{"compound": "MgSn₄Te₅", "space_group": "I4/m", "method": "r2SCAN+rVV10", "density [g/cm³]": 6.14, "energy above competing phases [meV/atom]": 24, "cohesive energy [eV/atom]": 3.23}
{"compound": "HgCd₂ZnSe₄", "space_group": "Pmn2₁", "method": "r2SCAN+rVV10", "density [g/cm³]": 6.22, "energy above competing phases [meV/atom]": 13, "cohesive energy [eV/atom]": 2.61}
{"compound": "Mo₂SiAs", "space_group": "P-6m2", "method": "r2SCAN", "density [g/cm³]": 7.92, "energy above competing phases [meV/atom]": 88, "cohesive energy [eV/atom]": 4.97, "states at Fermi level [per eV per atom]": 0.50}
{"compound": "Gd₅Sc₃O₁₂", "space_group": "P1", "method": "r2SCAN", "density [g/cm³]": 6.51, "energy above competing phases [meV/atom]": 21, "cohesive energy [eV/atom]": 7.08}